r2SCAN + T-matrix and Boltzmann transport gives Br replacing Ge in zinc-blende GeSi (ordered structure, +1 charge state, defect concentration 1×10²⁰ cm⁻³, electron-phonon scattering neglected) (remark: this method missed its lab check on dopants that give free carriers; rough, as its electronic state depends on the k-points; the real, disordered material conducts heat much less well; rough, as an atom is too loosely held to be harmonic) a lattice contribution to the thermal conductivity at 200 K of 45.8 W m-1 K-1, a lattice contribution to the thermal conductivity at 400 K of 27.8 W m-1 K-1 and a lattice contribution to the thermal conductivity at 600 K of 21.4 W m-1 K-1. HSE06 (partly with r2SCAN force constants) + T-matrix and Boltzmann transport gives P replacing O in rock-salt MgO (N_defect = 1e20 cm^-3, charge state -1, free-carrier scattering omitted) (remark: the same calculation in r2SCAN missed its lab check on dopants that give free carriers; the defect's scattering is probably a little low) a lattice contribution to the thermal conductivity at 200 K of 58.0 W m-1 K-1, a lattice contribution to the thermal conductivity at 400 K of 30.1 W m-1 K-1 and a lattice contribution to the thermal conductivity at 600 K of 20.3 W m-1 K-1. r2SCAN + T-matrix and Boltzmann transport predicts that Mg on B's site in zinc-blende BP [F-43m] (charge -1, no free-carrier scattering, 1e20 defects/cm³) (remark: this method missed its lab check on dopants that give free carriers) has a lattice contribution to the thermal conductivity at 200 K of 271 W m-1 K-1, a lattice contribution to the thermal conductivity at 400 K of 126 W m-1 K-1 and a lattice contribution to the thermal conductivity at 600 K of 89.8 W m-1 K-1. r2SCAN + T-matrix and Boltzmann transport gives a substitutional Mg impurity in C [Fd-3m, cubic] (N_defect = 1e20 cm^-3, charge state -2, free-carrier scattering omitted) (remark: this method missed its lab check on dopants that give free carriers) a lattice contribution to the thermal conductivity at 200 K of 1290 W m-1 K-1, a lattice contribution to the thermal conductivity at 400 K of 509 W m-1 K-1 and a lattice contribution to the thermal conductivity at 600 K of 416 W m-1 K-1. r2SCAN + T-matrix and Boltzmann transport predicts that Bi replacing C in 3C-CSi [F-43m, cubic] (N_defect = 1e20 cm^-3, charge state +1, free-carrier scattering omitted) (remark: this method missed its lab check on dopants that give free carriers; the defect's scattering is probably a little low) has a lattice contribution to the thermal conductivity at 200 K of 176 W m-1 K-1, a lattice contribution to the thermal conductivity at 400 K of 129 W m-1 K-1 and a lattice contribution to the thermal conductivity at 600 K of 101 W m-1 K-1. r2SCAN + T-matrix and Boltzmann transport gives Ge replacing Zn in B4 OZn (q = +2, defect density 1×10²⁰ cm⁻³, without phonon-carrier scattering, orientational average) (remark: this method missed its lab check on dopants that give free carriers; the defect's scattering is probably a little low) a lattice contribution to the thermal conductivity at 200 K of 57.6 W m-1 K-1, a lattice contribution to the thermal conductivity at 400 K of 27.3 W m-1 K-1 and a lattice contribution to the thermal conductivity at 600 K of 17.4 W m-1 K-1. PBEsol (partly with r2SCAN force constants) + T-matrix and Boltzmann transport gives interstitial As in BN [F-43m] (charge -1, no free-carrier scattering, 1e20 defects/cm³) (remark: the same calculation in r2SCAN missed its lab check on dopants that give free carriers; the defect's scattering is probably a little low; from a small supercell, whose images affect the defect strongly) a lattice contribution to the thermal conductivity at 200 K of 400 W m-1 K-1, a lattice contribution to the thermal conductivity at 400 K of 223 W m-1 K-1 and a lattice contribution to the thermal conductivity at 600 K of 195 W m-1 K-1. HSE06 (partly with r2SCAN force constants) + T-matrix and Boltzmann transport predicts that C replacing Ga in zinc-blende AsGa (1 × 10²⁰ cm⁻³ neutral defects, each with 1 unpaired spin) (remark: the same calculation in r2SCAN missed its lab check; leaves out scattering by the defect's spin or reorientation; the change in the bonds probably reaches beyond the atoms calculated; from a small supercell, whose images affect the defect strongly) has a lattice contribution to the thermal conductivity at 200 K of 39.5 W m-1 K-1, a lattice contribution to the thermal conductivity at 400 K of 22.6 W m-1 K-1 and a lattice contribution to the thermal conductivity at 600 K of 15.8 W m-1 K-1. r2SCAN + T-matrix and Boltzmann transport gives the H interstitial in cubic AsB (N_defect = 1e20 cm^-3, charge state -1, free-carrier scattering omitted) (remark: this method missed its lab check on dopants that give free carriers) a lattice contribution to the thermal conductivity at 200 K of 264 W m-1 K-1, a lattice contribution to the thermal conductivity at 400 K of 165 W m-1 K-1 and a lattice contribution to the thermal conductivity at 600 K of 129 W m-1 K-1. PBEsol (partly with r2SCAN force constants) + T-matrix and Boltzmann transport gives Pb replacing Al in sapphire (Al₂O₃) (q = +1, defect density 1×10²⁰ cm⁻³, without phonon-carrier scattering, orientational average) (remark: the same calculation in r2SCAN missed its lab check on dopants that give free carriers; the defect's scattering is probably a little low; may not be converged in the phonon mesh) a lattice contribution to the thermal conductivity at 200 K of 35.9 W m-1 K-1, a lattice contribution to the thermal conductivity at 400 K of 18.6 W m-1 K-1 and a lattice contribution to the thermal conductivity at 600 K of 13.0 W m-1 K-1. HSE06 (partly with r2SCAN force constants) + T-matrix and Boltzmann transport predicts that Si replacing N in 2H-AlN (q = -1, defect density 1×10²⁰ cm⁻³, without phonon-carrier scattering, orientational average) (remark: the same calculation in r2SCAN missed its lab check on dopants that give free carriers; the defect's scattering is probably a little low; the change in the bonds probably reaches beyond the atoms calculated) has a lattice contribution to the thermal conductivity at 200 K of 211 W m-1 K-1, a lattice contribution to the thermal conductivity at 400 K of 111 W m-1 K-1 and a lattice contribution to the thermal conductivity at 600 K of 78.9 W m-1 K-1. PBEsol (partly with r2SCAN force constants) + T-matrix and Boltzmann transport predicts that Cr replacing Be in wurtzite BeO (q = -1, S = 5/2, n_def = 1×10²⁰ cm⁻³, without phonon–carrier scattering, orientational average) (remark: the same calculation in r2SCAN missed its lab check on dopants that give free carriers; the defect's scattering is probably a little low; leaves out scattering by the defect's spin or reorientation) has a lattice contribution to the thermal conductivity at 200 K of 208 W m-1 K-1, a lattice contribution to the thermal conductivity at 400 K of 128 W m-1 K-1 and a lattice contribution to the thermal conductivity at 600 K of 92.9 W m-1 K-1. PBEsol (partly with r2SCAN force constants) + T-matrix and Boltzmann transport predicts that H replacing P in ZB InP (q = 0, H displaced into an interstitial–vacancy-like geometry, n_def = 1 × 10²⁰ cm⁻³) (remark: the same calculation in r2SCAN missed its lab check) has a lattice contribution to the thermal conductivity at 200 K of 20.8 W m-1 K-1, a lattice contribution to the thermal conductivity at 400 K of 12.1 W m-1 K-1 and a lattice contribution to the thermal conductivity at 600 K of 8.66 W m-1 K-1. r2SCAN + T-matrix and Boltzmann transport gives Zr replacing Si in beta-N₄Si₃ (isotropic average, with 1e20 neutral defects per cm³) (remark: this method missed its lab check; may not be converged in the phonon mesh; this method makes the pure crystal's conductivity far too high) a lattice contribution to the thermal conductivity at 200 K of 91.3 W m-1 K-1, a lattice contribution to the thermal conductivity at 400 K of 55.3 W m-1 K-1 and a lattice contribution to the thermal conductivity at 600 K of 41.1 W m-1 K-1. r2SCAN + T-matrix and Boltzmann transport gives Hf replacing Sn in tetragonal rutile O₂Sn (isotropic average, with 1e20 neutral defects per cm³) (remark: this method missed its lab check) a lattice contribution to the thermal conductivity at 200 K of 59.2 W m-1 K-1, a lattice contribution to the thermal conductivity at 400 K of 28.4 W m-1 K-1 and a lattice contribution to the thermal conductivity at 600 K of 18.7 W m-1 K-1. PBEsol (partly with r2SCAN force constants) + T-matrix and Boltzmann transport gives Y on In's site in bixbyite In2O3 [Ia-3] (C2-symmetric In site, neutral, 1e20 defects/cm³) (remark: the same calculation in r2SCAN missed its lab check) a lattice contribution to the thermal conductivity at 200 K of 21.7 W m-1 K-1, a lattice contribution to the thermal conductivity at 400 K of 9.12 W m-1 K-1 and a lattice contribution to the thermal conductivity at 600 K of 6.04 W m-1 K-1.